[HSE] PdAu2Cu2Zn2 (C2/m), (0 0 1) surface, 12.5 Å thick (remark: doubtful): density of states within about 0.2 eV of the Fermi level = 0.242 states/eV per atom
[GGA-PBEsol] Hf3Ni2Zn9 (Immm), (0 0 1) surface, 10.9 Å thick: density of states within about 0.2 eV of the Fermi level = 0.613 states/eV per atom
[r2SCAN+rVV10] Ti3MoNi2 (P4/mmm), (1 1 0) surface, 4.4 Å thick (remark: doubtful): density of states within about 0.2 eV of the Fermi level = 1.070 states/eV per atom
[HSE] PtZnIn (F-43m), (1 1 0) surface, 4.3 Å thick: density of states within about 0.2 eV of the Fermi level = 0.285 states/eV per atom
[HSE12] Zr4SiC2P (P-6m2): density of states within about 0.2 eV of the Fermi level = 0.261 states/eV per atom
[TM] LaTi2Rh2 (I4/mmm), (1 0 0) surface, 8.5 Å thick: density of states within about 0.2 eV of the Fermi level = 1.348 states/eV per atom
[GGA-PBEsol] Mg2Pd (I4/mcm), (1 0 1) surface, 8.4 Å thick: density of states within about 0.2 eV of the Fermi level = 0.386 states/eV per atom
[LDA] RuCuAl3 (I4mm), (110) surface, 8.8 Å film (remark: doubtful): density of states within about 0.2 eV of the Fermi level = 0.397 states/eV per atom
[r²SCAN] LaScAgGa, slab model of the (110) surface, approximately 13 Å thick, with In on the outermost Ga sites: density of states within about 0.2 eV of the Fermi level = 0.760 states/eV per atom
[GGA-PBEsol] Ta3W2Mo (Cmmm), (0 1 0) surface, 20.3 Å thick: density of states within about 0.2 eV of the Fermi level = 0.750 states/eV per atom
[HSE] BaYPt2P2 (P-3m1), (11-20) surface, 10.3 Å thick: density of states within about 0.2 eV of the Fermi level = 0.318 states/eV per atom
[r2SCAN-L] MoCo3Al2 (P4/mmm), (1 1 0) surface, 9.7 Å thick: density of states within about 0.2 eV of the Fermi level = 0.748 states/eV per atom
[r2SCAN+SOC] L12 Pt3Sn (Pm-3m), (1 1 1) surface, 9.3 Å thick: density of states within about 0.2 eV of the Fermi level = 0.739 states/eV per atom
[BLYP] Sc2IrCoGa4 (Amm2), (0 1 0) surface, 10.2 Å thick: density of states within about 0.2 eV of the Fermi level = 0.786 states/eV per atom
[LDA] PtAg2 (P-3m1), (10-11) surface, 4.6 Å thick: density of states within about 0.2 eV of the Fermi level = 0.506 states/eV per atom
[HSE12s] Pt2SnBi (P-6m2): density of states within about 0.2 eV of the Fermi level = 0.323 states/eV per atom, mean Fermi velocity = 10.45 10⁵ m/s
[BEEF-vdW] K2NaZnF6 (Fm-3m), (1 1 0) surface, 8.8 Å thick: density of states within about 0.2 eV of the Fermi level = 0.796 states/eV per atom
[HSE12s] MgY2Se3 (I4/mmm): density of states within about 0.2 eV of the Fermi level = 0.269 states/eV per atom
[vdW-DF2] Y4Ag3Zn (P4/mmm), (1 1 0) surface, 12.6 Å thick: density of states within about 0.2 eV of the Fermi level = 0.956 states/eV per atom
[r2SCAN+rVV10] La2YNi (P4mm), (1 1 0) surface, 9.8 Å thick (remark: doubtful): density of states within about 0.2 eV of the Fermi level = 1.059 states/eV per atom
[GGA-PBEsol] L12 Ni3Fe: density of states within about 0.2 eV of the Fermi level = 0.742 states/eV per atom, mean Fermi velocity = 2.972 10⁵ m/s, spin polarisation near the Fermi level = -57.50 %, largest spin moment on one atom = 2.870 μB [measured: ordered moment 3 μB (for Fe, ordered alloy, approximate value, neutron scattering)]
[HSE] Ba2PdGa2, (001) film, about 11 Å thick (on the ordered crystal's own axes): density of states within about 0.2 eV of the Fermi level = 0.624 states/eV per atom
[GGA-PBEsol] Co2PtNiCu4 (P3m1), (11-20) surface, 6.4 Å thick: density of states within about 0.2 eV of the Fermi level = 1.029 states/eV per atom, spin polarisation near the Fermi level = -53.04 %, largest spin moment on one atom = 1.831 μB
[LDA] ZrCoSi (P21/m), (0 1 0) surface, 7.5 Å thick: density of states within about 0.2 eV of the Fermi level = 0.836 states/eV per atom
[r2SCAN+SOC] V2WSi6 (C222): density of states within about 0.2 eV of the Fermi level = 0.425 states/eV per atom
[LDA+SOC] tantalum diselenide (TaSe2) (R-3m), atomically thin sheet, 3 ML: density of states within about 0.2 eV of the Fermi level = 0.590 states/eV per atom
[LDA] Pd4Au7 (P-1), (1 0 0) surface, 9.6 Å thick: density of states within about 0.2 eV of the Fermi level = 0.507 states/eV per atom
[GGA-PBEsol] MnFe3Co (Imm2), (110) surface, 7.9 Å film (remark: doubtful): density of states within about 0.2 eV of the Fermi level = 1.368 states/eV per atom, spin polarisation near the Fermi level = -3.22 %, largest spin moment on one atom = 2.079 μB
[GAM] Sc5Cu4Al, slab model of the (101) surface, approximately 13 Å thick, {510} in cubic notation, with gold replacing the outermost copper: density of states within about 0.2 eV of the Fermi level = 0.991 states/eV per atom, spin polarisation near the Fermi level = 2.16 %, largest spin moment on one atom = 0.145 μB
[HSEsol] Ba5AgZn4 (P4/mmm): density of states within about 0.2 eV of the Fermi level = 0.757 states/eV per atom
[GGA-PBEsol] TaCo (Cmcm), (1 1 0) surface, 8.5 Å thick: density of states within about 0.2 eV of the Fermi level = 1.059 states/eV per atom
[HSEsol] Hf2CoGe2 (P4/mbm), (100) surface, 12.4 Å film: density of states within about 0.2 eV of the Fermi level = 0.239 states/eV per atom